Computed values

| compound | space group | case | method | remark | result |
|---|---|---|---|---|---|
| trigonal Pd2LaSrAs2 | P-3m1 | Na(Sr) defect, 1 in 4 | SevenNet-l3i5 (machine-learned potential) | - | substitution energy 1.86 eV |
| tetragonal Ag3AuY4 | P4/mmm | Ag(i)[0] defect, 32-atom cell | DFT (r2SCAN) | - | density of states within about 0.4 eV of the Fermi level 0.628 states/eV per atom |
| rhombohedral AuBa2Si | R3m | Si(Au)[0] defect, 28-atom cell | DFT-PBEsol | - | density of states within about 0.4 eV of the Fermi level 0.750 states/eV per atom |
| Ag2CuAl4 | R3m | Pb substituting for Al (next to 3 Ag, 6 Al and 3 Cu), 1 in 16 | SOGGA | - | density of states within about 0.4 eV of the Fermi level 0.341 states/eV per atom |
| trigonal PtRu2Sc3 | P-3m1 | V(Sc)[0] defect (next to 4 Pt and 4 Ru), 36-atom cell, from the pure elements | hybrid DFT (HSE06) | doubtful: it includes the strain energy of another functional's geometry | defect formation energy 5.06 eV |
| monoclinic ordered Cd0.25Zn0.75Se0.125S0.125Te0.75 | Cm | - | MACE-MPA-0+D3(BJ) (machine-learned potential) | - | shear modulus (Hill average) 18.47 GPa; Young's modulus (Hill average) 49.54 GPa; highest zone-centre vibration of the computed cell 280.5 cm⁻¹; energy of mixing from CdZn3SeTe3 and CdZn3STe3 in the R3m structure -0.375 meV/atom; Poisson's ratio (Hill average) 0.341; longitudinal speed of sound in a polycrystal 3.729 km/s |
| tetragonal AlBa2 | I4/mmm | V(Al)[0] defect, 27-atom cell, Al-rich | DFT-PBEsol | doubtful | defect formation energy 0.57 eV |
| rhombohedral Zn2ScSbO6 | R3 | V(Zn)[0] defect (site 2 of 2), 40-atom cell, from the pure elements | DFT-PBEsol | - | defect formation energy 5.43 eV |
| monoclinic ZnAgNiLa2 | P2_1/m | (0 0 1) surface, 13.8 Å film | hybrid DFT (HSE06) | - | work function 2.86 eV |
| Hf2RhAu3 | P4mm | (110) surface, 7.4 Å film | TM | doubtful: it includes the strain energy of another functional's geometry | surface energy 1.78 J/m² |
| MnCo2Ge | Fm-3m | - | PBEsol+DMFT | - | largest lasting moment of a d shell in the paramagnet 3.401 μB; largest instantaneous moment of a d shell 3.581 μB |
| orthorhombic CdBeSe2 | Pmn2_1 | - | DD-r2SCANH | - | calculated widest gap near the Fermi level 2.837 eV; calculated gap between filled and empty levels 2.837 eV |